Formula & System & Method & Remark & Work function change upon coating (vacuum level shift, no band bending) [eV] \\
\hline
silanol-terminated (101) alpha-cristobalite SiO$_2$ with 4.9 Q³ Si-OH sites per nm² & ordered monolayer of the silanetriol C12H12O3Si (O-H* + R-Si(OH)3 → O-Si(OH)2R* + H2O, R = biphenyl-4-yl), coverage 2.45 molecules nm⁻², 1 per surface cell & optB88-vdW on rev-vdW-DF2 geometries & this kind of calculation missed its lab check; such changes were mostly too negative; the silanes aren't cross-linked & -1.84 \\